Simulation summary

ωB97X-D3(BJ) run on transition state for the gas-phase protolysis reaction In(CH₃)₃ + HCOOH → In(HCOO)(CH₃)₂ + CH₄, singlet-state reaction finished: r_In–C (breaking bond) = 2.34 Å, In-C Mayer bond order (breaking bond) = 0.57, r_H–O (breaking bond) = 1.19 Å, H-O Mayer bond order (breaking bond) = 0.51, d(In–O) of the forming bond = 2.25 Å, MBO of the forming In–O bond = 0.39
B3LYP-D4/C-PCM with no outer waters run on [MoF₃(H₂O)₃](aq), quartet state, octahedral geometry finished: largest harmonic wavenumber = 3805 cm-1
PBEsol on HSE06 geometries run on α-quartz SiO₂, substitutional osmium on the silicon site (Os_Si), charge +1, spin 1/2, about C2 symmetry, nucleus: Si with 4 O at 1.60 to 1.62 Å, 5.56 Å from the atom with the most spin, mean of 2 alike (remark: the isotropic part lacks core polarization) finished: ²⁹Si isotropic hyperfine coupling constant = -0.46 MHz, b(²⁹Si) (A∥ = a + 2b) = -0.12 MHz
HSE06 on r2SCAN geometries run on amorphous InGaZnO_x (In/Ga/Zn molar ratio 1/1/2), O atom (bonded to 2 Ga and 1 Zn; 2.86 Å from the defect) at interstitial H (charge -1; as H on metal; nearest metals Ga at 1.6 Å, Ga at 2.4 Å, In at 2.4 Å, Zn at 2.5 Å and Zn at 3.2 Å) (remark: such values missed their lab check; a learned potential made the glass; usually not the lowest form at this charge) finished: oxygen-17 quadrupolar coupling C_Q = 4.29 MHz
PBEsol on HSE06 geometries run on wurtzite ZnO (P6₃mc, #186), substitutional gold on the zinc site (Au_Zn), charge 0, spin 1/2, about Cs symmetry, nucleus: Au with 3 O at 2.04 to 2.25 Å, part of the defect and with the most spin (remark: transition-metal guests' couplings missed their lab check; the orbital term is left out, and may be large) finished: ¹⁹⁷Au isotropic hyperfine coupling constant = 211 MHz, dipolar part T of the ¹⁹⁷Au hyperfine coupling (A∥ = a_iso + 2T) = -12.8 MHz
ωB97X-D3(BJ) run on gas-phase addition pathway from MoO₂I₂ + BH₃ to MoH(O)(BH₂O)I₂ finished: Hirshfeld charge of Mo in the first reactant = 0.75 e, length of the reacting B–H bond in the second reactant = 1.20 Å, B–H Mayer bond order in the second reactant (reacting bond) = 0.98, Hirshfeld charge of the boron atom in the second reactant = 0.18 e
RPBE ΔSCF on r2SCAN+rVV10 geometries run on 0.5 ML O(3-fold hollow)/Mo(110)-(2×1), Cl atom (bonded to Ti, and to Mo of the surface) of intact adsorbed TiCl4, at a coverage of 0.89/nm² (remark: not checked against measurements; partly dissociated, with a bond stretched by over 18%; at best metastable, as a reacted form is lower) finished: Cl 2p3/2 core-electron binding energy shift (ΔCEBE) relative to Cl bound to Ti in an isolated TiCl₄ molecule once the adsorbate-free substrate's work function is added = -2.18 eV
LAK on r2SCAN geometries run on Zr-doped InGaZnO₄ (R3m, 6.25% of In sites, 7.7×10²⁰ cm⁻³), crystalline, separate Ga and Zn layers, periodic dopants (q = 0), undoped r2SCAN cell, w/o SOC (remark: not checked against measurements) finished: shift of the valence band maximum on doping, referenced to the host atomic cores = -0.001 eV, fraction of spectral weight preserved at the valence band edge = 98 %, VBM weight on Zr = 0.0 %, conduction-band shift ΔEc relative to the undoped crystal, aligned at the host cores = 0.043 eV, spectral weight PKm(k) of the conduction band edge state = 98 %, proportion of the CBM wavefunction residing on Zr = 0.4 %
r²SCAN run on amorphous In-Zn oxide (In:Zn = 2:1), O atom (bonded to 2 In and 2 Zn; 3.09 Å from the defect) at an O vacancy holding one H (charge +1; as H on metal; the missing O was bonded to 2 In and 2 Zn; nearest metals In at 2.1 Å, Zn at 2.2 Å, Zn at 2.6 Å, In at 2.6 Å and Zn at 3.3 Å) (remark: not checked against measurements; a learned potential made the glass; without the cell's charged background, about 0.2 eV higher per unit of positive charge; with the core hole its sign may differ) finished: initial-state O 1s core-level binding energy shift relative to the O average in the defect-free film = 0.54 eV, O 1s BE shift (initial state only, same atom, defective minus pristine) = 0.27 eV
HSE06 run on Al,Sc-codoped polar orthorhombic (Pca2_1) ZrO₂ with Al on 3.12% and Sc on 3.12% of the cation sites and compensating vacancies on 1.56% of the O sites, unstressed, disorder represented by a single Zr₃₀AlScO₆₃ quasirandom cell (remark: not checked against measurements) finished: bulk modulus (Voigt–Reuss–Hill average) = 197 GPa, shear modulus (Voigt–Reuss–Hill average) = 94 GPa
r²SCAN run on anatase (TiO₂), tantalum in an interstitial position (Taᵢ) finished: tantalum Bader net charge at a total defect charge of +5 = 2.91 e, tantalum Bader net charge at a total defect charge of +3 = 2.49 e
harmonic transition-state theory on RPBE//rev-vdW-DF2 run on elementary step NH* + O* → OH* + N* on IrAl(110) with mixed Al/Ir termination finished: log10 k_fwd (s⁻¹ per site, unit coverages) at 200 °C = -2.6, log10 k_fwd (s⁻¹ per site, unit coverages) at 300 °C = 0.1, log10 k_fwd (s⁻¹ per site, unit coverages) at 400 °C = 2.1, log10 of the reverse rate coefficient in s⁻¹ per surface site at 300 °C, for unit coverages of the reacting species = 6.9
ωB97M-V//ωB97X-D3(BJ) run on gas-phase DEA channel MnCl(CO)₃ + e⁻ → MnCl(CO)₂⁻ + CO (remark: not checked against measurements; the double hybrid and the other functionals disagree; a ground state's spin is unsure; spin-contaminated) finished: thermochemical onset at 0 K = -0.99 eV
transition-state theory on r2SCAN+rVV10 run on bare Ru(0001) surface, reaction Hf(NMe2)4 → C8H23HfN4* + H* (by C-H scission; Hf(NMe2)4 = tetrakis(dimethylamido)hafnium) at a full inhibitor layer of butylamine (bound by BuNH2 → C4H10N* + ½ H2; 2.5 per nm²), lateral cell area 1.57 nm², under 10 Pa of gas (remark: not checked against measurements; assumes that the H is carried off; with estimated vibrations) finished: log10 of the net rate per site in s⁻¹ at 150 °C, ignoring competing reactions = -6.8, log10 of the net rate per site in s⁻¹ at 250 °C, ignoring competing reactions = -6.8, log10 of the net rate per site in s⁻¹ at 350 °C, ignoring competing reactions = -6.7
PBE0-D3(BJ) run on gaseous ReO3F finished: dipole moment = 1.14 D, HOMO level = -10.20 eV, calculated energy difference between the LUMO and the HOMO = 7.01 eV, zero-point vibrational energy (ZPVE) = 32.5 kJ/mol, standard molar entropy S°_m(298 K) = 310 J/(mol K), harmonic frequency of the strongest IR band = 1039 cm-1
r2SCAN+rVV10 run on Si0.5Ge0.5(100)-(2×1), with one F on each dimer atom, etch step (*Ge)2GeF2 + HF(g) → (*Ge)GeF3 + *GeH (HF breaking the Ge-Ge back bond; once the site has reacted with 1 F2), 1.22 nm² cell (remark: one random arrangement of the alloy) finished: germanium-fluorine distance in the transition-state geometry, for the bond that forms = 1.94 Å, germanium-hydrogen distance in the transition-state geometry, for the bond that forms = 1.92 Å, F-H separation at the saddle point (bond broken in the reaction) = 1.07 Å, Ge···Ge separation in the transition state, a bond that is broken = 3.28 Å, lower bound on the magnitude of the transition-state imaginary frequency = 306 cm-1
B2GP-PLYP-D3(BJ)//ωB97X-D3(BJ) run on gaseous C(OH), name: hydroxocarbon (remark: not checked against measurements) finished: ionisation energy (vertical) = 8.61 eV, AIE = 8.02 eV
HSE06 run on diamond-cubic Ge (Fd3̄m, #227), manganese in an interstitial position (Mnᵢ), overall spin moment 5 μB when the defect charge is +2, 4 μB when it is +1 finished: configuration-coordinate difference ΔQ between the q = +2 and q = +1 equilibrium geometries = 1.71 amu^½ Å, largest atom displacement on changing charge state, +2/+1 = 0.08 Å
ωB97X-D3(BJ) run on abstraction reaction TaBr₅ + SiCl₃ → TaBr₄ + SiBrCl₃ in the gas phase finished: partial atomic charge (Hirshfeld) on Ta in product 1 = 0.42 e, new Si–Br bond length in the second product = 2.18 Å, Mayer bond order of the new Si-Br bond in the second product = 1.25, q_Hirshfeld(Si) in product 2 = 0.32 e
PBEsol ΔSCF on r2SCAN geometries run on amorphous Al2O3 between W(110) electrodes, Al atom (bonded to 3 O at 1.80 to 1.91 Å, 1 W at 2.65 Å and 1 Al at 2.81 Å; 2.4 Å into the amorphous Al2O3 from the electrode's outer plane) in a stack (remark: atoms' shifts narrowly missed their lab check; one small model of the interface; the stack has a lower, rebuilt form; the shift's zero is unsure by a few tenths of an eV; the frozen core made Al's shifts 12% off in test molecules) finished: Al 2p core-level shift with respect to the mean binding energy in a-Al₂O₃ 3–5.5 Å from the metal = -1.69 eV, Al 2p binding energy shift due to initial-state effects, relative to the mean over Al atoms in the amorphous Al₂O₃ lying 3 to 5.5 Å from the metal = -0.91 eV, final-state contribution to the Al 2p core-level shift relative to the mean line in amorphous Al₂O₃ 3 to 5.5 Å from the metal = -0.78 eV
PBEsol run on Co4 cluster on Rh(111), prior to any reaction with the substrate (remark: the same calculation in r2SCAN+rVV10 missed its lab check) finished: energy of the heaped or upright form less the flat-lying form = 1.00 eV
ωB97M-V//r2SCAN+rVV10 run on ZrCl4 adsorbed on fluorinated monoclinic HfO2(-111), with 18.3 F per nm², coverage 0.76 per nm², intact (remark: not checked against measurements; partly dissociated, with a bond stretched by over 18%; the surface is metastable, as it has a lower form) finished: adsorption energy (negative if bound) = -1.06 eV
r2SCAN+rVV10 run on otherwise clean GaN(11-20), reaction H2O(g) + H* → OH* + H2(g) (exchange with a surface group; the molecule's H atom bonds to the surface group's H atom, and the rest of the molecule stays on the surface) at a surface Ga atom, simulation cell of area 1.14 nm² finished: change in outward electric dipole moment per cell on forming the activated complex from the unreacted surface = 0.21 e Å, change in slab dipole per cell along the outward normal from before to after the step, once any volatile product has left = -0.15 e Å
r²SCAN run on Ga-Zn-O in the amorphous phase (Ga:Zn at. ratio 2:1), O atom (bonded to 2 Ga and 1 Zn at 1.83 to 1.99 Å) (the higher in coupling of 2 such), no defects, quench #1 (remark: such values missed their lab check; a learned potential made the glass; the sign means little, as η is near 1) finished: oxygen-17 quadrupolar coupling C_Q = 4.52 MHz, asymmetry ηQ of the quadrupole coupling tensor = 0.98